Calculated properties

r²SCAN gives FeCo6Ga3 (P21/m, #11) a site moments (Fe) of 3.04 μB.

r2SCAN+rVV10 gives Sr8P2N3 (C2/m, #12) a site moments (P) of 0.04 μB.

r²SCAN gives Ti6MoCo5 (Cmmm) a site moments (Mo) of 0.06 μB.

r²SCAN gives Ag2HgRhF8 (P2/m, #10) a site moments (Ag) of 0.16 μB and a site moments (Rh) of 0.32 μB.

r²SCAN predicts that MgNiIr2B (P4/mmm, #123) has a site moments (Ni) of 0.59 μB and a site moments (Ir) of 0.18 μB.

r²SCAN predicts that LaAg6F12 (R-3) has a site moments (Ag) of 0.32 μB.

r²SCAN predicts that K2YbHgF6 (C2, #5) has a site moments (Yb) of 0.83 μB and a site moments (Hg) of -0.23 μB.

r²SCAN predicts that Nb4Co2C (Fd-3m, #227) has a site moments (Co) of 1.52 μB.

r2SCAN+U predicts that Ca2V(HPO4)2(PO4)·H2O (C2/c, #15) has a site moments (V) of 1.55 μB.

r2SCAN+rVV10 predicts that SrIrCl6 (C2/c, #15) has a site moments (Ir) of 0.48 μB.

r2SCAN+U gives CuCrTaO6 (P42nm, #102) a site moments (Cu) of 0.97 μB and a site moments (Cr) of -1.65 μB.

r2SCAN+rVV10 gives C20H16Cu2N4O21V8 (P-1) a site moments (Cu) of 0.64 μB.